[HSE06] WSn₂PtTe₈ in P3m1: density of states within about 0.4 eV of the Fermi level = 0.410 states/eV per atom
[v2-sregTM] HgVS₂ in Pmc2₁, antiferromagnetic order between adjacent (100) planes: density of states within about 0.4 eV of the Fermi level = 0.386 states/eV per atom, largest spin moment on one atom = 0.683 μB
[HISS] Zr3Ni4Ge2Si2 in Immm, +1% biaxial strain in the (010) plane: density of states within about 0.4 eV of the Fermi level = 0.254 states/eV per atom, energy relative to the unstrained cell = 3.292 meV/atom, mean in-plane stress, positive in tension = 3.519 GPa
[PBEsol] Zr4In2AlGa in Cmmm, +2% biaxial strain in the (001) plane: density of states within about 0.4 eV of the Fermi level = 0.689 states/eV per atom, energy relative to the unstrained cell = 10.31 meV/atom, mean in-plane stress, positive in tension = 3.954 GPa
[HSE06] MnFeCo₃Ni₃ in Cccm, -1% isotropic strain within the (001) plane: density of states within about 0.4 eV of the Fermi level = 0.246 states/eV per atom, spin polarisation near the Fermi level = -19.95 %, largest spin moment on one atom = 3.822 μB
[r2SCAN] Ba₂Mg₄NiPt in Pm: density of states within about 0.4 eV of the Fermi level = 0.573 states/eV per atom
[r2SCAN+rVV10] ordered Hf₁.₅Zr₃Ti₁.₅FeSe₂ in P31m, 6 GPa: density of states within about 0.4 eV of the Fermi level = 0.688 states/eV per atom
[PBEsol] Mg₃CdWO₆ in R3m: density of states within about 0.4 eV of the Fermi level = 0.414 states/eV per atom
[PBEsol+SOC] Ti₂Si₂O₇ in C2/m: density of states within about 0.4 eV of the Fermi level = 0.472 states/eV per atom, largest spin moment on one atom = 0.854 μB, largest orbital moment on one atom, in size = 0.014 μB
[PBEsol] Cu₃SbSe₄ in Pmm2: density of states within about 0.4 eV of the Fermi level = 0.516 states/eV per atom, energy relative to the I-42m order = 52.53 meV/atom
[EV93] Ti₃Co₃RhAl in C222₁: density of states within about 0.4 eV of the Fermi level = 0.683 states/eV per atom, spin polarisation near the Fermi level = 46.65 %, largest spin moment on one atom = 1.117 μB
[GAM] FeNi₉Zn₂ in P4/mmm, (001) biaxial strain, ε_∥ = -3%, ε_⊥ = 0: density of states within about 0.4 eV of the Fermi level = 0.946 states/eV per atom, spin polarisation near the Fermi level = -51.63 %, largest spin moment on one atom = 2.896 μB
[PBEsol] ordered YAuSi₀.₂₅Ge₀.₇₅ in Cm, +1.2% isotropic strain within the (010) plane: density of states within about 0.4 eV of the Fermi level = 0.389 states/eV per atom, energy relative to the unstrained cell = 2.814 meV/atom, mean in-plane stress, positive in tension = 1.830 GPa
[MVS] TaNbN2 in Pm, Pm order with 42% unlike pairs: density of states within about 0.4 eV of the Fermi level = 0.108 states/eV per atom
[HSE06] Ni₄CuSe₈ in F-43m: density of states within about 0.4 eV of the Fermi level = 0.398 states/eV per atom
[optB86b-vdW] Ti₆RuTeSe in P-6: density of states within about 0.4 eV of the Fermi level = 0.986 states/eV per atom